Simulation summary

Calculations on Mo on In's site in bixbyite In2O3 [Ia-3] (charge +1, spin 1, on the In site with 6 O at a mean 2.19 Å, about C2 symmetry, nucleus: In with 6 O at 2.13 to 2.26 Å, 3.38 Å from the atom with the most spin, mean of 2 alike) with DD-PBE0 on HSE06 geometries (remark: the isotropic part lacks core polarization) yield an indium-115 isotropic HFC constant of 110 MHz and an anisotropic ¹¹⁵In hyperfine interaction constant b (A∥ = a + 2b) of 2.22 MHz.